Calculated properties

Compound & Symmetry & System & Functional & Remark & Result \\
\hline
indium chromium oxide InCrO$_3$ & #62 & (001) facet, 7.7 Å thick film & HLE17 & not the ground state & net magnetic moment μ 0.60 μ_B/atom \\
Mo4S2Se5Te & Pm & neutral Se-on-S antisite (site 2 of 2), 24-atom cell, from the pure elements & r2SCAN+D3(BJ) & - & E$_f$ 0.44 eV \\
Na$_2$CdSiS$_4$ & #121 & - & HSE06 & - & formation energy from the elements -0.97 eV per atom \\
Ru$_3$Rh intermetallic & #194 & Mn on the Ru site, on 1 of 18 sublattice sites & r²SCAN & - & substitution energy E$_{sub}$ -0.37 eV \\
Mg$_4$ZrAg$_5$ intermetallic & #123 & (110) facet, 8.9 Å thick film & HSE06 & doubtful & DOS near E$_F$ (about ±0.2 eV) 0.497 states/eV per atom \\
ScZrZn$_2$ intermetallic & #123 & (110) facet, 11.5 Å thick film & BLYP & - & surface formation energy 1.24 J/m2 \\
YB6 & Pm-3m & Ru substituting for Y, 1 in 8 & HSE06 & - & substitution energy E$_{sub}$ 4.64 eV \\
Mn5Si3-type Y$_5$Si$_3$ & - & Sb on the Si site, on 1 of 12 sublattice sites & LDA & - & DOS near E$_F$ (about ±0.4 eV) 0.698 states/eV per atom \\